Simulation summary

alpha-Al₂O₃, complex of Ca incorporated on the Al sublattice and Hf incorporated on the Al sublattice (CaAl–HfAl), charge -1, spin 1/2, about C3 symmetry, nucleus: O with 4 Al at 1.86 to 1.98 Å, 3.41 Å from the atom with the most spin, mean of 3 alike | HSE06 hybrid DFT | atomic p spin population ρp (PAW sphere) 0.003 electrons
ferroelectric orthorhombic HfO₂, complex of La incorporated on the Hf sublattice and Ta incorporated on the Hf sublattice (LaHf–TaHf), charge +1, spin 1/2, about C1 symmetry, nucleus: O with 1 O at 2.07 Å and 4 Hf at 2.19 to 2.32 Å, 2.07 Å from the atom with the most spin | HSE06 hybrid DFT (remark: a lower, rearranged state exists; the electron may be partly the host's own) | atomic p spin population ρp (PAW sphere) 0.348 electrons